According to HSE06+D3, SnGeS3 (space group P2_1/c, #14) has a heat of formation of -0.46 eV atom⁻¹.